Zr<sub>2</sub>NbCN<sub>2</sub> [P-3m1] | vdW-DF (remark: doubtful: it includes the strain energy of another functional's geometry) | formation enthalpy: -1.41 eV/atom
AgBiF<sub>4</sub> [Cmmm] | PET-MAD-S 1.6 (machine-learned potential) | formation enthalpy: -2.02 eV/atom